Simulation summary

Crystal & Space group & Functional & Result \\
\hline
NaBC(0001) slab & P6_3/mmc & DFT-r2SCAN & surface formation energy 0.86 J/m² \\
BaCrN2 & I-42d & DFT-r2SCAN & calculated density 5.75 g cm⁻³; E_hull (compound itself excluded from the hull) 176 meV atom⁻¹; cohesive energy Ec 4.60 eV per atom; density of states at the Fermi energy 0.21 per eV per atom \\
Ba5Ti4MoO15 & Cmmm & r2SCAN+U & site magnetic moment (max.) 1.09 Bohr magnetons; spontaneous magnetization 0.00 T; magnitude of the spin polarisation of the Fermi-level density of states 0.00 %; energy advantage of parallel spin alignment over the best alternative arrangement -23 meV per magnetic atom \\
RbYO2 & R-3m & AFQMC on cohesion (against r2SCAN) & AFQMC correction to E_coh 0.08 eV per atom \\